| crystal | symmetry | case | functional | remark | surface energy per unit area [J m-2] |
|---|---|---|---|---|---|
| Ge<sub>2</sub>SiC | Pmn2<sub>1</sub> | (100) slab, t<sub>film</sub> = 9.3 Å | r2SCAN+SOC | doubtful: it includes the strain energy of another functional's geometry | 1.38 |